First-principles data

When gaseous AlCl(OH)⁻ (singlet, anion of: chloro(hydroxo)aluminium) is calculated with ωB97X-D3(BJ), the R_Al–Cl is 2.346 Å, the R_Al–O is 1.772 Å and the Cl-Al-O bond angle is 96 degrees.

When the gas-phase silylation TS for AlCl₃ + SiH₄ → Al(SiH₃)Cl₂ + HCl (on the S = 0 spin surface) is calculated with ωB97X-D3(BJ), the interatomic distance R(Al-Cl) of the cleaving bond is 2.35 Å, the breaking-bond Al-Cl MBO is 0.62, the interatomic distance R(H-Si) of the cleaving bond is 2.07 Å, the breaking-bond H-Si MBO is 0.22, the length of the developing aluminum–silicon bond is 2.51 Å and the Mayer bond order of the forming Al-Si bond is 0.70.

When the transition state for the gas-phase ligand-exchange reaction WOCl₄ + Al(CH₃)₃ → WO(CH₃)Cl₃ + Al(CH₃)₂Cl (singlet channel, step 1 out of 2) is calculated with ωB97X-D3(BJ), the d(Al–Cl) for the bond formed by the reaction is 2.32 Å and the MBO of the Al–Cl bond that forms in the reaction is 0.51.

We ran ωB97X-D3(BJ) on the product complex of the gas-phase ligand exchange HfCl4 + Al(N(CH3)2)3 → Hf(N(CH3)2)Cl3 + Al(N(CH3)2)2Cl (singlet state) and found that its d(Al–Cl) for the bond formed by the reaction is 2.13 Å and its MBO of the Al–Cl bond that forms in the reaction is 1.16.

When an intermediate of the gas-phase ligand exchange WOCl4 + AlH(CH3)2 → WH(O)Cl3 + Al(CH3)2Cl (singlet, with both the old and the new bonds) is calculated with ωB97X-V, the d(Al–Cl) for the bond formed by the reaction is 2.25 Å and the MBO of the Al–Cl bond that forms in the reaction is 0.72.

We ran ωB97X-D3(BJ) on the prereaction complex for the ligand exchange VOCl₃(g) + Al(CH₃)₃(g) → VO(CH₃)Cl₂(g) + Al(CH₃)₂Cl(g) (singlet state) and found that its d(Al–Cl) for the bond formed by the reaction is 3.66 Å and its MBO of the Al–Cl bond that forms in the reaction is 0.00.

We ran ωB97X-D3(BJ) on an intermediate in the gas-phase ligand-exchange reaction NbCl₅ + AlH₃ → NbHCl₄ + AlH₂Cl (singlet, both breaking and forming bonds present) and found that its d(Al–Cl) for the bond formed by the reaction is 2.23 Å and its MBO of the Al–Cl bond that forms in the reaction is 0.71.

We ran ωB97X-D3(BJ) on an intermediate in the gas-phase ligand-exchange reaction HfCl₄ + Al(CH₃)₃ → Hf(CH₃)Cl₃ + Al(CH₃)₂Cl (singlet, both breaking and forming bonds present) and found that its d(Al–Cl) for the bond formed by the reaction is 2.25 Å and its MBO of the Al–Cl bond that forms in the reaction is 0.69.

We ran ωB97X-D3(BJ) on the gas-phase protolysis Al(CH3)2Cl + HCl → Al(CH3)Cl2 + CH4 and found that its Al-Cl bond length in the first product (bond formed by the reaction) is 2.09 Å, its Mayer bond order of the new Al-Cl bond in the first product is 1.21, its net atomic charge of Al in the first product by Hirshfeld partitioning is 0.56 e, its new H–C bond length in the second product is 1.10 Å and its Mayer bond order (MBO) of the newly formed H–C bond in the second product is 1.00.

When gaseous AlCl2(OiPr)⁺ (doublet, cation of: dichloro(isopropoxo)aluminium) is calculated with ωB97X-D3(BJ), the Al–Cl interatomic distance (central atom to ligand) is 2.028 Å, the R_Al–O is 1.803 Å, the angle Cl-Al-Cl is 136 degrees, the smallest angle between Al–Cl and Al–O bonds at the same Al atom is 111 degrees and the maximum Cl-Al-O angle is 113 degrees.

We ran PBE0-D3(BJ) on gaseous [AlCl2(OH)]2 and found that its Al-Cl bond length (central atom to ligand) is 2.087 Å, its Al-O bond length (central atom to ligand) is 1.828 Å, its IAO partial charge of the central Al atom is 1.17 e, its Bader charge of the central Al atom is 2.49 e and its d(M···M), M = central atom is 2.773 Å.

We ran ωB97X-D3(BJ) on an intermediate in the gas-phase ligand-exchange reaction AlCl₃ + Al(CH₃)₃ → Al(CH₃)Cl₂ + Al(CH₃)₂Cl (singlet, both breaking and forming bonds present) and found that its Al–Cl separation for the bond that undergoes scission in the reaction is 2.23 Å, its Mayer bond order for the aluminum–chlorine bond that undergoes cleavage in the reaction is 0.74, its Al–C separation for the bond that undergoes scission in the reaction is 2.17 Å, its Mayer bond order for the aluminum–carbon bond that undergoes cleavage in the reaction is 0.52, its d(Al–C) for the bond formed by the reaction is 2.05 Å and its MBO of the Al–C bond that forms in the reaction is 0.74.

When an intermediate in the gas-phase ligand-exchange reaction ReCl₅ + AlH₃ → ReHCl₄ + AlH₂Cl (triplet, with both the old and the new bonds, off the path) is calculated with ωB97X-D3(BJ), the d(Al–Cl) for the bond formed by the reaction is 2.25 Å and the MBO of the Al–Cl bond that forms in the reaction is 0.73.

When the prereaction complex for the ligand exchange WO₂Cl₂(g) + AlI₃(g) → WO₂ClI(g) + AlClI₂(g) (singlet state) is calculated with ωB97X-D3(BJ), the d(Al–Cl) for the bond formed by the reaction is 4.80 Å and the MBO of the Al–Cl bond that forms in the reaction is 0.00.

We ran ωB97X-D3(BJ) on an intermediate in the gas-phase ligand-exchange reaction Al(CH₃)₂Cl + BH₃ → AlH(CH₃)₂ + BH₂Cl (singlet, both breaking and forming bonds present) and found that its Al–Cl separation for the bond that undergoes scission in the reaction is 2.24 Å, its Mayer bond order for the aluminum–chlorine bond that undergoes cleavage in the reaction is 0.69, its B–H separation for the bond that undergoes scission in the reaction is 1.27 Å, its Mayer bond order for the boron–hydrogen bond that undergoes cleavage in the reaction is 0.60, its d(Al–H) for the bond formed by the reaction is 1.78 Å and its MBO of the Al–H bond that forms in the reaction is 0.35.

When gaseous AlCl3(NHMe2) (name: trichloro(dimethylamine)aluminium) is calculated with ωB97X-D3(BJ), the Al–Cl interatomic distance (central atom to ligand) is 2.114 Å, the R_Al–N is 1.987 Å, the minimum bond angle θ(Cl–Al–Cl) is 114 degrees, the widest angle at aluminum between two Al–Cl bonds is 116 degrees, the smallest angle between Al–Cl and Al–N bonds at the same Al atom is 102 degrees and the maximum Cl-Al-N angle is 103 degrees.

When the metathesis reaction GeCl₄ + AlH(CH₃)₂ → GeHCl₃ + Al(CH₃)₂Cl in the gas phase is calculated with ωB97X-D3(BJ), the new Al–Cl bond length in the second product is 2.11 Å, the Mayer bond order (MBO) of the newly formed Al–Cl bond in the second product is 1.14 and the Hirshfeld (stockholder) charge on the second product's Al atom is 0.58 e.

We ran ωB97X-D3(BJ) on the transition state for the gas-phase ligand-exchange reaction RhCl₃ + Al(C₂H₅)₃ → Rh(C₂H₅)Cl₂ + Al(C₂H₅)₂Cl (singlet channel, step 2 out of 2) and found that its d(Al–Cl) for the bond formed by the reaction is 2.12 Å and its MBO of the Al–Cl bond that forms in the reaction is 1.09.

We ran ωB97X-D3(BJ) on the transition state for the gas-phase ligand-exchange reaction MoOCl₄ + Al(CH₃)₃ → MoO(CH₃)Cl₃ + Al(CH₃)₂Cl (singlet channel, step 1 out of 2) and found that its d(Al–Cl) for the bond formed by the reaction is 2.31 Å and its MBO of the Al–Cl bond that forms in the reaction is 0.49.

We ran ωB97X-D3(BJ) on gaseous AlCl(AsH3)⁺ (doublet, cation of: (arsine)chloroaluminium) and found that its R_Al–Cl is 2.057 Å, its R_Al–As is 2.551 Å and its As-Al-Cl bond angle is 103 degrees.

When gaseous AlCl3⁻ (doublet, anion of: aluminium trichloride) is calculated with ωB97X-D3(BJ), the Al–Cl interatomic distance (central atom to ligand) is 2.191 Å and the angle Cl-Al-Cl is 108 degrees.

When gaseous AlCl(OH)2 (name: chlorodihydroxoaluminium) is calculated with ωB97X-D3(BJ), the R_Al–Cl is 2.082 Å, the Al–O interatomic distance (central atom to ligand) is 1.688 Å, the smallest angle between Al–Cl and Al–O bonds at the same Al atom is 118 degrees, the maximum Cl-Al-O angle is 121 degrees and the angle O-Al-O is 121 degrees.

We ran ωB97X-D3(BJ) on gaseous AlCl2(NHtBu)⁺ (doublet, cation of: (tert-butylamido)dichloroaluminium) and found that its Al–Cl interatomic distance (central atom to ligand) is 2.041 Å, its R_Al–N is 1.902 Å, its angle Cl-Al-Cl is 134 degrees and its Cl-Al-N bond angle is 113 degrees.

We ran PBE0-D3(BJ) on gaseous Al(hfac)Cl2 (hfac: hexafluoroacetylacetonate) and found that its Al-Cl bond length (central atom to ligand) is 2.084 Å, its Al-O bond length (central atom to ligand) is 1.824 Å, its IAO partial charge of the central Al atom is 1.17 e and its Bader charge on the central Al is 2.49 e.

We ran ωB97X-D3(BJ) on an intermediate in the gas-phase ligand-exchange reaction AlCl₃ + AlH(CH₃)₂ → AlHCl₂ + Al(CH₃)₂Cl (singlet, both breaking and forming bonds present) and found that its Al–Cl separation for the bond that undergoes scission in the reaction is 2.23 Å, its Mayer bond order for the aluminum–chlorine bond that undergoes cleavage in the reaction is 0.74, its Al–H separation for the bond that undergoes scission in the reaction is 1.76 Å, its Mayer bond order for the aluminum–hydrogen bond that undergoes cleavage in the reaction is 0.41, its d(Al–H) for the bond formed by the reaction is 1.67 Å and its MBO of the Al–H bond that forms in the reaction is 0.53.

We ran ωB97X-D3(BJ) on the product complex of the gas-phase ligand exchange AlCl3 + Al(N(CH3)2)3 → Al(N(CH3)2)Cl2 + Al(N(CH3)2)2Cl (singlet state) and found that its Al–Cl separation for the bond that undergoes scission in the reaction is 4.36 Å, its Mayer bond order for the aluminum–chlorine bond that undergoes cleavage in the reaction is 0.00, its Al–N separation for the bond that undergoes scission in the reaction is 1.96 Å, its Mayer bond order for the aluminum–nitrogen bond that undergoes cleavage in the reaction is 0.67, its d(Al–N) for the bond formed by the reaction is 1.92 Å and its MBO of the Al–N bond that forms in the reaction is 0.72.

When gaseous AlCl(NCO)⁻ (singlet, anion of: chloro(isocyanato)aluminium) is calculated with ωB97X-D3(BJ), the R_Al–Cl is 2.270 Å, the R_Al–N is 1.910 Å and the Cl-Al-N bond angle is 96 degrees.

We ran ωB97X-D3(BJ) on the product complex of the gas-phase ligand exchange MoCl4 + Al(N(CH3)2)3 → Mo(N(CH3)2)Cl3 + Al(N(CH3)2)2Cl (on the triplet surface) and found that its d(Al–Cl) for the bond formed by the reaction is 2.13 Å and its MBO of the Al–Cl bond that forms in the reaction is 1.16.

We ran ωB97X-D3(BJ) on an intermediate of the gas-phase ligand exchange Ni(tmeda)Cl2 + AlH3 → NiH(tmeda)Cl + AlH2Cl (triplet, with both the old and the new bonds; tmeda: tetramethylethylenediamine) and found that its d(Al–Cl) for the bond formed by the reaction is 2.21 Å and its MBO of the Al–Cl bond that forms in the reaction is 0.80.

We ran ωB97X-D3(BJ) on gaseous AlCl2(OSiH3)⁺ (doublet, cation of: dichloro(siloxo)aluminium) and found that its Al–Cl interatomic distance (central atom to ligand) is 2.035 Å, its R_Al–O is 1.770 Å, its angle Cl-Al-Cl is 135 degrees, its smallest angle between Al–Cl and Al–O bonds at the same Al atom is 112 degrees and its maximum Cl-Al-O angle is 113 degrees.

We ran ωB97X-D3(BJ) on gaseous AlCl3 (name: aluminium trichloride) and found that its Al–Cl interatomic distance (central atom to ligand) is 2.066 Å and its angle Cl-Al-Cl is 120 degrees.

We ran ωB97X-D3(BJ) on the prereaction complex for the ligand exchange YCl₃(g) + Al(CH₃)₃(g) → Y(CH₃)Cl₂(g) + Al(CH₃)₂Cl(g) (singlet state) and found that its d(Al–Cl) for the bond formed by the reaction is 5.49 Å and its MBO of the Al–Cl bond that forms in the reaction is 0.00.